Computed values

- monoclinic zirconium dioxide in P2$_1$/c, Y$_{Zr}$-La$_{Zr}$ complex, charge -1, spin 1/2, about C1 symmetry, nucleus: Zr with 7 O at 2.05 to 2.25 Å, 3.07 Å from the atom with the most spin: DD-PBE0 on HSE06 geometries (remark: this charge is never the stable one) quadrupole coupling eQVzz/h of ⁹¹Zr -18.2 MHz, net spin on the atom (in its Voronoi cell) -0.005 electrons
- HfZrO4 in Pc, Ta on Hf's site next to a vacancy of O, polar orthorhombic phase, Hf and Zr in alternate (001) planes, charge 0, spin 1/2, on the O site with 2 Hf and 2 Zr at a mean 2.19 Å, about C1 symmetry, nucleus: Zr with 6 O at 2.07 to 2.21 Å, 3.32 Å from the atom with the most spin: r2SCAN on HSE06 geometries (remark: not checked against measurements) quadrupole coupling eQVzz/h of ⁹¹Zr -42.1 MHz